DFT results

| compound | symmetry | case | functional | remark | defect formation energy [eV] |
|---|---|---|---|---|---|
| Ag3Sc2 | I4/mmm | neutral Sc on the Ag site (ScAg) (next to 6 Ag and 8 Sc), Sc-rich case, periodic cell with 25 atoms | r²SCAN+D3(BJ)-ATM+SOC | doubtful: it includes the strain energy of another functional's geometry | 0.57 |
| Al7Ti | Fm-3m | neutral Al-site vacancy (VAl) (next to 10 Al and 2 Ti), Ti-rich case, periodic cell with 32 atoms | PBEsol | - | 0.81 |
| CuIrSc2 | P4/mmm | neutral Sc-site vacancy (VSc), 32-site supercell, all Δμ = 0 relative to the elemental phases | HSE06 | doubtful: it includes the strain energy of another functional's geometry | 3.40 |
| BiLi3O4 | P2/c | neutral Li-site vacancy (VLi) (site 2 of 3), 32-site supercell, all Δμ = 0 relative to the elemental phases | PBEsol | - | 4.91 |
| CoFe2MnNi8 | P4/mmm | neutral Ni-site vacancy (VNi) (site 1 of 3), 48-site supercell, all Δμ = 0 relative to the elemental phases | GAM | doubtful: it includes the strain energy of another functional's geometry | 2.51 |
| PtSe | P42/m | neutral Ne interstitial (Ne_i), Se-rich case, periodic cell with 32 atoms | LDA | doubtful: it includes the strain energy of another functional's geometry | 2.26 |
| CuTiGe | P63mc | neutral Cu vacancy, 36-atom cell, from the pure elements | SOGGA | doubtful: it includes the strain energy of another functional's geometry | 0.65 |
| LaSe5Y4 | R-3m | neutral Y-site vacancy (VY) (site 1 of 2), 30-site supercell, all Δμ = 0 relative to the elemental phases | MACE-MPA-0 (machine-learned potential) | - | 0.54 |
| InGa5P6 | P-4m2 | neutral Ga-on-P antisite (site 2 of 3), 24-atom cell, from the pure elements | PBEsol | - | 1.99 |
| ordered YIn0.5Al0.5N2 | Pm | neutral O interstitial (O_i), 32-site supercell, all Δμ = 0 relative to the elemental phases | LDA | doubtful: it includes the strain energy of another functional's geometry | -2.57 |
| Al6Ni5Pt | P4/mmm | neutral Ni on the Pt site (NiPt), 48-site supercell, all Δμ = 0 relative to the elemental phases | vdW-DF-cx | doubtful: it includes the strain energy of another functional's geometry | 0.45 |
| ordered In0.375Ga0.625Se0.75S0.25 | Pm | neutral S-site vacancy (VS) (next to 3 Ga), 32-site supercell, all Δμ = 0 relative to the elemental phases | HSE06+D3(BJ) | doubtful: it includes the strain energy of another functional's geometry | 3.48 |
| Fe6Ge2P | P-62m | neutral Ge-site vacancy (VGe), 27-site supercell, all Δμ = 0 relative to the elemental phases | PET-OMat-S (machine-learned potential) | - | 1.73 |
| CuF6Si | P-1 | neutral interstitial F (F_i), 32-site supercell, all Δμ = 0 relative to the elemental phases | SOGGA | doubtful: it includes the strain energy of another functional's geometry | 1.46 |
| ordered Ge0.0625Si0.9375 | Pmm2 | neutral Si-site vacancy (VSi) (site 8 of 11), Si-rich case, periodic cell with 32 atoms | PET-OMat-S (machine-learned potential) | - | 3.64 |
| Rh2PtIn | I4/mmm | neutral In vacancy, 32-atom cell, from the pure elements | PBEsol | - | 2.95 |
| P3SSe4Y8 | R-3m | neutral Y-site vacancy (VY) (next to 2 P, 1 S and 3 Se), 32-site supercell, all Δμ = 0 relative to the elemental phases | HSE06 | doubtful: it includes the strain energy of another functional's geometry | 2.36 |
| O2Si | P1 | neutral Fe interstitial (Fe_i), O-rich case, periodic cell with 48 atoms | r²SCAN+rVV10 | - | 4.43 |
| N2OZr2 | I4/mmm | neutral interstitial Zr (Zr_i), 25-site supercell, all Δμ = 0 relative to the elemental phases | r²SCAN | - | 1.88 |
| Mg14AgIn | P4/mmm | neutral Mg vacancy (site 4 of 5), 32-atom cell, from the pure elements | WC | doubtful: it includes the strain energy of another functional's geometry | 1.03 |
| S7SeSn3Ta | P3m1 | neutral S-site vacancy (VS) (site 5 of 7), 36-site supercell, all Δμ = 0 relative to the elemental phases | HSE06+D3(BJ) | doubtful: it includes the strain energy of another functional's geometry | 1.89 |
| BiLiSr | Pnma | neutral Bi-site vacancy (VBi), 24-site supercell, all Δμ = 0 relative to the elemental phases | HSE06 | doubtful: it includes the strain energy of another functional's geometry | 4.00 |
| Mg3Rh4Ti | P4/mmm | neutral Rh-site vacancy (VRh), 32-site supercell, all Δμ = 0 relative to the elemental phases | PBEsol | - | 1.78 |
| NiSn2 | Fm-3m | neutral Ni-site vacancy (VNi), Ni-rich case, periodic cell with 24 atoms | HSE06 | doubtful: it includes the strain energy of another functional's geometry | 1.11 |
| Cs5CuSb2 | R-3m | neutral Sb vacancy, 32-atom cell, from the pure elements | PBEsol | doubtful | 3.29 |
| ordered ZnS0.125Se0.875 | P3m1 | neutral Se-site vacancy (VSe) (site 7 of 7), 48-site supercell, all Δμ = 0 relative to the elemental phases | vdW-DF-C09 | doubtful: it includes the strain energy of another functional's geometry | 3.94 |
| ReNb2TaS8 | Imm2, orthorhombic | neutral Re-on-S antisite defect (site 2 of 4), 24 atoms per supercell, pure elements as reference | PET-OMAD-S (machine-learned potential) | doubtful: it includes the strain energy of another functional's geometry | 4.80 |
| Al3B2Fe5 | P4/mbm | neutral Al-site vacancy (VAl) (15-fold site), 40-site supercell, all Δμ = 0 relative to the elemental phases | r²SCAN | - | 2.16 |
| Al7As3Sb4 | R3m | neutral Sb on the As site (SbAs) (site 3 of 3), 42-site supercell, all Δμ = 0 relative to the elemental phases | MACE-MPA-0 (machine-learned potential) | - | 0.56 |
| Al3Ga3P5Sb | Cm | neutral P-site vacancy (VP) (site 2 of 5), 36-site supercell, all Δμ = 0 relative to the elemental phases | MS0 | doubtful: it includes the strain energy of another functional's geometry | 4.55 |
| AsBi3Ga4 | P-43m | neutral Bi on the As site (BiAs), 32-site supercell, all Δμ = 0 relative to the elemental phases | PET-OMat-S (machine-learned potential) | - | 0.48 |
| AgSn4 | C2/m | neutral Sn-site vacancy (VSn), Sn-rich case, periodic cell with 30 atoms | PBEsol | - | 0.73 |